Calculated properties

* wurtzite AlN, Li(Al)-Li(Al) associate, charge -1, spin 1/2, about C1 symmetry, nucleus: N with 4 Al at 1.89 to 1.90 Å, 2.83 Å from the atom with the most spin: r2SCAN on HSE06 geometries (remark: the ground state is unsure; in a test radical the isotropic part was over 25% off the all-electron value) isotropic ¹⁴N hyperfine coupling a 6.29 MHz, axial ¹⁴N hyperfine coupling b (A∥ = a + 2b) 1.67 MHz
* c-BN, Fe(B), charge -1, spin 2, about D2d symmetry, nucleus: N with 4 B at 1.54 to 1.57 Å, 3.98 Å from the atom with the most spin, mean of 4 alike: PBEsol on HSE06 geometries (remark: not a gapped ground state in this method) isotropic ¹⁴N hyperfine coupling a 1.37 MHz, axial ¹⁴N hyperfine coupling b (A∥ = a + 2b) 0.21 MHz, quadrupole coupling eQVzz/h of ¹⁴N -0.44 MHz, net spin on the atom (in its Voronoi cell) 0.011 electrons